Calculated properties

Crystal  Space group  Functional  Remark  Result
KSbS2  P-3m1, trigonal  PBEsol  -  directional harmonic mean hole mass ⟨1/m_h*⟩⁻¹ 0.920 m_e; Voigt–Reuss–Hill shear modulus 23.18 GPa; E_VRH 58.96 GPa; single-crystal elastic constant C11 76.43 GPa; single-crystal elastic constant C12 30.25 GPa
Mg2HgSeTe2  Cm, monoclinic  r²SCAN+rVV10  doubtful  directional harmonic mean hole mass ⟨1/m_h*⟩⁻¹ 0.612 m_e
Sr2MgCrO6  I4/m, tetragonal  PBEsol  doubtful  directional harmonic mean hole mass ⟨1/m_h*⟩⁻¹ 1.665 m_e; Voigt–Reuss–Hill shear modulus 62.57 GPa; E_VRH 163.9 GPa; polycrystalline Poisson's ratio ν (Hill average) 0.310; longitudinal sound velocity v_l (polycrystalline) 6.688 km s⁻¹; transverse elastic wave velocity in the polycrystal 3.510 km s⁻¹
Mg2ZrGeN4  Pmn21, orthorhombic  PBEsol  doubtful  directional harmonic mean hole mass ⟨1/m_h*⟩⁻¹ 1.782 m_e